First-principles data

formula, functional, valence band offset Ev(ZnO) − Ev(BeO) [eV], conduction band offset Ec(ZnO) − Ec(BeO) [eV]
BeO (0001)A with a ZnO (10-10) overlayer, r2SCAN+rVV10 with HSE06 band edges, 0.932, -6.14